With DFT-PBE, we obtain for NbO6Sr2Zr [#123] a cell volume per atom of 14.1 Å³ per atom.

Calculations on Mn3Sn [#194] (spin-restricted) with AM05 yield an average DOS within approximately ±0.2 eV of the Fermi level of 2.475 states/eV per atom and an energy referenced to the solution from a ferromagnetic initial guess of 181.8 meV per Mn atom.

Calculations on a two-dimensional crystal of SSeSn (biaxial in-plane strain ε = +0.8%) with PET-MAD-S 1.6 (machine-learned potential) yield an energy difference ΔE with respect to the unstrained lattice of 1.472 meV atom⁻¹ and a mean in-plane 2D stress (positive = tensile) of 0.712 N/m.

Calculations on In2N4ScY [#156] (biaxially strained by +3% in the (11-20) plane) with MACE-MPA-0+D3(BJ) (machine-learned potential) yield an energy difference ΔE with respect to the unstrained lattice of 13.32 meV atom⁻¹ and a mean biaxial stress (tension positive) of 4.725 GPa.

With DFT-PBEsol, we obtain for PbSrSn2O6 [P-6m2] a cell volume per atom of 15.0 Å³ per atom.

Calculations on Bi2FeMnO6 [#146] (biaxially strained by -1% in the (0001) plane) with DFT-PBEsol yield a total magnetic moment per atom of 0.70 μ_B/atom.

With PET-MAD-S 1.6 (machine-learned potential), we obtain for GaN6Sc5 [#8] a K_0 of 151 GPa.

Calculations on CdMgO6Sn2 [#146] (biaxially strained by +2.4% in the (11-20) plane) with r2SCAN+D3(BJ) yield a hole effective mass (harmonic mean over directions) of 2.186 m_0.

With DFT-PBEsol, we obtain for MgCd2Zn5Se8 [P3m1] an average electron effective mass of 0.08 m_0.

Calculations on Al5As3InP3 [#8] with DFT-PBE yield a lattice parameter along the a axis of 20.90 Å, a unit cell dimension b of 4.020 Å, a length of lattice vector c of 6.971 Å, a ρ of 3.410 g/cm^3, a nearest-neighbor distance averaged over all atoms of 2.426 Å and a ∠(a, c) of the conventional cell of 109.4 °.

With DFT-PBEsol, we obtain for BiDyPt [#216] an average DOS within approximately ±0.2 eV of the Fermi level of 2.891 states/eV per atom, an average v_F of 0.511 10⁵ m/s, a spin polarisation in the vicinity of the Fermi level of -93.45 % and a maximum atom-resolved spin moment of 4.702 μB.

With PET-MAD-S 1.6 (machine-learned potential), we obtain for As2B4GaN3 [#160] a frequency of the lowest Γ-point optical mode (negative values denote imaginary frequencies) of 80.69 cm^-1.

Calculations on Ga2In2SeTe3 [#42] (biaxially strained by +3% in the (100) plane) with DFT-r2SCAN yield a lattice parameter along the a axis of 6.995 Å, a unit cell dimension b of 12.11 Å, a length of lattice vector c of 11.98 Å, a ρ of 5.439 g/cm^3, a nearest-neighbor distance averaged over all atoms of 2.845 Å and a shortest center-to-vertex distance in the In coordination polyhedron of 2.602 Å.

With PET-OMAD-S (machine-learned potential), we obtain for LiO6W2 [#225] a longitudinal sound velocity v_l (polycrystalline) of 7.423 km/s, an isotropic aggregate V_S of 4.064 km/s and an elastic-constant Debye temperature T_D of 581.1 K.

Calculations on CGeSi2 [#31] (biaxially strained by -2.25% in the (001) plane) with PET-OMAD-S (machine-learned potential) yield a cell volume per atom of 14.3 Å³ per atom.

With PET-OMat-S (machine-learned potential), we obtain for CoNiRuSi6 [#44] (biaxially strained by -1% in the (001) plane) an energy difference ΔE with respect to the unstrained lattice of 1.996 meV atom⁻¹ and a mean biaxial stress (tension positive) of -2.305 GPa.

Calculations on In2PSb [#166] with PET-OMat-S (machine-learned potential) yield a K_0 of 50 GPa.

Calculations on 4H-zinc sulfide with vdW-DF-C09 yield a computed VBM–CBM gap of 2.28 eV. In experiments on ZnS (P63mc), the band gap is 3.85 eV (4H).

Calculations on PNbS4 [Cm] with DFT-PBEsol (remark: doubtful: it includes the strain energy of another functional's geometry) yield a formation energy per atom of -0.61 eV/atom.

With HSE06@PBE, we obtain for Cd4SSe5Zn2 [#156] a computed VBM–CBM gap of 1.50 eV.

Calculations on Sr2Mn3Ge5 [Ibam] with DFT-PBE yield a total magnetic moment per atom of 0.92 μ_B/atom.

With MACE-MPA-0 (machine-learned potential), we obtain for CaO4Sr [#97] a modulus of rigidity (Hill average) of 31.59 GPa, a Young's modulus (Voigt–Reuss–Hill average) of 85.23 GPa, a stiffness matrix element C11 of 133.7 GPa, a stiffness matrix element C12 of 124.7 GPa, a stiffness matrix element C13 of 25.36 GPa and a stiffness matrix element C33 of 227.9 GPa.

With DFT (LDA), we obtain for B2 RuV [#221] a computed VBM–CBM gap of 0.00 eV. As measured, it has a band gap of 0 eV (CsCl type, a metal, no gap).

Calculations on CGe2PbSi2 [#156] with PET-OMAD-S (machine-learned potential) yield a frequency of the lowest Γ-point optical mode (negative values denote imaginary frequencies) of 22.65 cm^-1.

Calculations on S4Se4TaW3 [#156] with PBE+D3(BJ) yield an average DOS within approximately ±0.4 eV of the Fermi level of 0.183 states/eV per atom.

Calculations on Ag2Cu7NiPt2 [#47] (biaxially strained by -1.2% in the (001) plane) with DFT-PBEsol yield a longest Cu–neighbour distance in the first coordination sphere of 2.759 Å and an ε_zz (z normal to the (001) plane) of 1.679 %.

Calculations on defect chalcopyrite cadmium gallium telluride [#82] with PET-OMAD-S (machine-learned potential) yield a stiffness matrix element C44 of 26.06 GPa, a VRH Poisson's ratio of 0.248, a longitudinal sound velocity v_l (polycrystalline) of 3.024 km/s, an isotropic aggregate V_S of 1.751 km/s and an elastic-constant Debye temperature T_D of 183.6 K.

Calculations on Na4HgP2 [R-3m] with PBE0@PBE yield a computed direct band gap of 2.460 eV.

Calculations on Ca2Cl6CsRb [#123] with PET-OMat-S (machine-learned potential) yield a K_0 of 24 GPa.

With DFT-PBE, we obtain for Au2HgIn [#187] (under 0.5 GPa) a cell volume per atom of 22.8 Å³ per atom.

Calculations on a two-dimensional crystal of SSe3Ta2 with DFT-r2SCAN (remark: doubtful) yield a workfunction of 5.69 eV.

Calculations on Hg3Mg2O5 [#44] with DFT-PBEsol yield a computed VBM–CBM gap of 0.00 eV.